Simulation summary

formula; system; method; remark; result
In-Ga-O in the amorphous phase (In:Ga at. ratio 2:1); Ga atom (bonded to 5 O at 1.85 to 2.03 Å), sample 6, generated by quenching, no defect introduced; r2SCAN with semicore states; "such values missed their lab check; a learned potential made the glass"; ⁷¹Ga quadrupolar coupling constant C_Q 10.2 MHz
reactant complex of the gas-phase protolysis Cu(iPr-amd) + CH3CH(CH3)OH → Cu(CH3CH(CH3)O) + HiPr-amd; "singlet; HiPr-amd: N,N'-diisopropylacetamidine, iPr-amd: N,N'-diisopropylacetamidinate"; ωB97M-V//ωB97X-D3(BJ); not checked against measurements; enthalpy at 298 K with respect to the infinitely separated reactants -91.7 kJ mol⁻¹
hydroxylated monoclinic HfO2(-111) surface (2.3 terminal OH/nm², 2.3 bridging OH/nm²); "N atom (in C9H23HfN3; bonded to 2 C and Hf) of the adsorbed product of the step O-Hf(NEtMe)3* + O → O-Hf(NEtMe)2(NMeCHMe)* + OH (earlier: Hf(NEtMe)4 binds at O-H and loses NEtMe as HNEtMe), coverage 0.76 × 10¹⁴ cm⁻²"; r2SCAN ΔSCF on r2SCAN+rVV10 geometries; "not checked against measurements; the product may have lower forms"; "N 1s core-level shift relative to N bonded to 2 C and one Hf in gas-phase Hf(NEtMe)4 0.21 eV; N 1s initial-state shift vs. N bonded to 2 C and Hf in TEMAHf vapor 1.20 eV; N 1s final-state shift vs. N bonded to 2 C and Hf in TEMAHf vapor -0.99 eV"
amorphous GeO2; one N2 molecule, at one cell's bottleneck, in a ring of 7 Ge and 7 O atoms, centred 2.2 Å from the nearest atom of the undisturbed glass, closest contact N to O 2.55 Å, at the transition state; r2SCAN+rVV10; a learned potential made the glass; "ω_harm of the guest (highest mode, fixed host) 2470 cm⁻¹; harmonic wavenumber ν̃ of the 2nd highest guest mode in a rigid glass matrix 260 cm⁻¹; ω_harm of the guest (3rd highest mode, fixed host) 240 cm⁻¹; 4th highest harmonic normal-mode frequency of the gas species with the glass network fixed 180 cm⁻¹; 5th highest harmonic normal-mode frequency of the gas species with the glass network fixed 130 cm⁻¹"